Within r2SCAN, BaZnSbF (space group P4/nmm) is found to have an E_f of -2.01 eV per atom.
hematophanite (ClFe3O8Pb4) was studied in r²SCAN+U, where its E_f equals -1.50 eV per atom.
yttrium nickelate (YNiO3) (space group C2/m, No. 12) was studied in r²SCAN+U, where its E_f equals -2.46 eV per atom.
Within r²SCAN+U, F6FeNi (space group P-1, No. 2) is found to have an E_f of -2.21 eV per atom.
Within r2SCAN, KO3Se (space group P21/m, No. 11) is found to have an E_f of -1.27 eV per atom.
AgPd (space group Fd-3m, No. 227) was studied in r2SCAN, where its E_f equals -0.07 eV per atom.
Within r2SCAN, cobalt oxyhydroxide (CoO(OH)) (space group Pmn21, No. 31) (spin-unpolarized) is found to have an E_f of -1.23 eV per atom.
Y2Tc3NiSi4 (space group P-4m2) was studied in r²SCAN+rVV10, where its E_f equals -0.73 eV per atom.